Q: What does r2SCAN ΔSCF on HSE06 geometries give for an In atom (bonded to 2 O at 2.07 to 2.10 Å and 2 P at 2.52 to 2.54 Å; 0.7 Å into the InP from the interface) in a stack of Al2O3 on the In-terminated InP(001) surface (remark: atoms' shifts narrowly missed their lab check; one small model of the interface)?
A: The core-level shift (CLS) of In 3d from its mean binding energy at interior sites of the InP is 0.07 eV.

Task: estimate the r2SCAN+rVV10 result for tetrakis(tert-butoxo)hafnium adsorbed on a full inhibitor layer of acetylacetone (enol) (bound by Hacac + OH* → C5H7O2* + H2O; 3.3 per nm²) on amorphous HfO2 with 6.7 OH/nm² (in-plane cell area 1.19 nm²) (remark: not checked against measurements; crowded by its periodic images; one patch of a glass that a learned potential made).
Answer: non-dissociative adsorption energy (negative if bound) -1.02 eV

Task: estimate the binary-encounter-Bethe (BEB) theory on Hartree-Fock orbitals with an ωB97M-V threshold result for gaseous InH2(OEt) (name: ethoxodihydridoindium) (remark: not checked against measurements).
Answer: maximum total electron-impact ionization cross section 12.1 Å² and electron energy at the ionization cross section maximum 79 eV

Task: estimate the PBEsol on HSE06 geometries result for the model's only O atom bonded to two Zn and one In in the amorphous InGaZnO4 in a stack of a-Al2O3-coated a-InGaZnO4 (remark: atoms' shifts narrowly missed their lab check; one small model of the interface).
Answer: O 1s binding energy shift without final-state screening, with zero at the mean line inside the amorphous InGaZnO4 film 0.01 eV